Ba2O8I3Br [C2]
functional: SevenNet-l3i5 (machine-learned potential)
remark: doubtful: the cell and its end members may not have kept one structure
energy of mixing from BaO4Br2 and BaO4I2 in the Ccce structure: -6.497 meV/atom